Computed values

1. NH2(ads) on F-precovered Mo(110) with an F areal density of 10.7 × 10^14 cm⁻², supercell area of 1.12 nm²: rev-vdW-DF2 (remark: the layer has a lower arrangement that the search missed) shortest N–Mo bond length between adsorbate and surface 2.13 Å, d_max(N-H) within the adsorbate 1.03 Å
2. Mo(CH3C(CH2)(CH3)N)((CH3)3CN) adsorbed on Si-terminated Mo3Si(110): rev-vdW-DF2 shortest N–Mo bond length between adsorbate and surface 2.18 Å, length of the C–H bond in the adsorbed state 1.15 Å, longest C-C bond length in the adsorbate 1.56 Å, d_max(Mo-N) within the adsorbate 2.15 Å, d_max(C-N) within the adsorbate 1.51 Å